LDA run on Ta2SSe3 (Pm) finished: calculated E_g = 0.00 eV
r2SCAN+rVV10 run on BN (boron nitride) (P-6m2), C substitutional on N (C(N)) (site 1 of 2), dopant: C, 12.5% finished: length of lattice vector a = 2.526 Å, c-axis length = 6.492 Å, average nearest-neighbor distance at the 3-coordinate dopant site = 1.495 Å, per-atom volume change ΔV/V_0 = 1.790 %
LDA run on SnZrSe4, nanosheet finished: workfunction = 5.95 eV
r²SCAN run on NbTa3N4 (Cmm2), neutral antisite Nb on the Ta sublattice (Nb(Ta)) (site 1 of 2), 32-atom cell, μ_i = μ_i(pure element) finished: defect formation enthalpy ΔH_f = -0.01 eV
r²SCAN run on PtHfGe2 (Pmn21), (100) face, 5.8 Å slab finished: workfunction = 4.40 eV
PBE+D3 run on BiTl2K (Fm-3m), (110) face, 11.5 Å slab (remark: doubtful) finished: workfunction = 3.06 eV
r²SCAN run on NbZrHf2N4 (Cmmm) finished: length of lattice vector a = 6.375 Å, b-axis lattice constant = 9.034 Å, c-axis length = 3.191 Å
PBE+D3(BJ) run on BiSbTe3 (R3m) finished: length of lattice vector a = 4.332 Å, c-axis length = 29.96 Å, mass density = 7.301 g cm⁻³, mean NN distance = 3.064 Å, average interlayer spacing = 9.988 Å
GGA-PBEsol run on RuO2 (ruthenium(IV) oxide) (P42/mnm), neutral interstitial O (O(i)), supercell of 24 atoms finished: density of states within about 0.4 eV of the Fermi energy = 0.617 states/eV per atom
GGA-PBE run on TiMoS4 (P-6m2), In substituting for Mo, 1 in 4 finished: density of states within about 0.4 eV of the Fermi energy = 0.531 states/eV per atom
PET-OMAD-S (machine-learned potential) run on B3C6PN2 (P1) finished: formation energy from the elements = -0.01 eV atom⁻¹
GGA-PBE run on Si3CGe2 (Imm2), (100) face, 3.6 Å slab (remark: doubtful: it includes the strain energy of another functional's geometry) finished: surface energy = 0.76 J m-2
GGA-PBEsol run on CoMgGeO4 (Imma) finished: length of lattice vector a = 5.871 Å, b-axis lattice constant = 5.880 Å, c-axis length = 8.334 Å
LDA run on AgNO2 (silver nitrite) (Imm2), C substitutional on N (C(N)), substitution level 1/8 (remark: doubtful: it includes the strain energy of another functional's geometry) finished: substitution energy = -0.17 eV
rev-vdW-DF2 run on Sn2HfS5Se (Cm), nanosheet, 1L finished: formation energy from the elements = -0.76 eV atom⁻¹
GGA-PBE run on ScNaO2 (R-3m), Sr substitutional on Na (Sr(Na)), doped at 1 in 7, biaxially strained by +4.5% in the (0001) plane (remark: doubtful: it includes the strain energy of another functional's geometry) finished: substitution energy = 0.39 eV
GGA-PBE run on SnSi2 (I-4m2), (100) face, film thickness: 4.1 Å, termination: H finished: electron affinity χ = 3.53 eV
GGA-PBEsol run on Ti2GeSi3 (C2), (100) surface, 8.5 Å film finished: workfunction = 4.28 eV
SCAN run on In3Lu (Pm-3m) (remark: doubtful) finished: ⟨v_F⟩ = 7.632 10⁵ m/s
GGA-PBE run on Ga2PAs (P3m1), (11-20) face, 9.8 Å slab (remark: doubtful: it includes the strain energy of another functional's geometry) finished: surface energy = 0.54 J m-2
GGA-PBE run on Zr4RuPt3Si4 (Pm), Bi substituting for Si (site 2 of 4), 1 in 8 finished: substitution energy = 2.69 eV
r²SCAN run on TiHf3C4 (C2/m), neutral Hf vacancy (V(Hf)) (site 2 of 2), supercell of 32 atoms finished: density of states within about 0.4 eV of the Fermi energy = 0.258 states/eV per atom
LDA run on MoB4 (molybdenum tetraboride) (Immm), (110) face, 7.6 Å slab (remark: doubtful: it includes the strain energy of another functional's geometry) finished: surface energy = 2.34 J m-2
LDA run on Al2In2BAs5 (Cm), (010) face, 4.0 Å slab finished: surface energy = 0.61 J m-2